{"formula": "Sn_W substitutional defect at the (114) symmetric [1-10]-tilt grain boundary in C11b WSi2", "case": "lowest-energy site, one solute atom per 0.82 nm²", "xc": "DFT (r2SCAN)", "r_min(Sn–Si) measured from the solute [angstrom]": 2.62, "r_min(Sn–W) measured from the solute [angstrom]": 2.85, "net atomic charge of the Sn solute (Bader) [e]": 0.44, "volume of the Voronoi polyhedron around the Sn solute [Å^3]": 16.4}